[r2SCAN meta-GGA] Sc8C3O4N (R-3m): reflectance (450 nm) = 30 %, reflectance (550 nm) = 30 %, reflectance (633 nm) = 25 %, reflectance (650 nm) = 24 %
[r2SCAN meta-GGA] Sr3Mg7Zn2 (R-3m): reflectance (450 nm) = 62 %, reflectance (550 nm) = 70 %, reflectance (633 nm) = 73 %, reflectance (650 nm) = 74 %
[r2SCAN meta-GGA] half-Heusler NbCoSb (F-43m): reflectance (450 nm) = 56 %, reflectance (550 nm) = 59 %, reflectance (633 nm) = 50 %, reflectance (650 nm) = 48 %
[r²SCAN+rVV10] LaSbS (P4/nmm): reflectance (450 nm) = 28 %, reflectance (550 nm) = 36 %, reflectance (633 nm) = 42 %, reflectance (650 nm) = 43 %
[r2SCAN meta-GGA] RuIrO4 (Cmmm): reflectance (450 nm) = 19 %, reflectance (550 nm) = 23 %, reflectance (633 nm) = 40 %, reflectance (650 nm) = 42 %
[r2SCAN meta-GGA] Mg5AgAu2 (Pbam): reflectance (450 nm) = 77 %, reflectance (550 nm) = 79 %, reflectance (633 nm) = 84 %, reflectance (650 nm) = 85 %
[r2SCAN meta-GGA] HfRh4In3 (I4/mmm): reflectance (450 nm) = 47 %, reflectance (550 nm) = 50 %, reflectance (633 nm) = 52 %, reflectance (650 nm) = 52 %
[r2SCAN meta-GGA] pyrite-type NiP2: reflectance (450 nm) = 57 %, reflectance (550 nm) = 57 %, reflectance (633 nm) = 55 %, reflectance (650 nm) = 56 %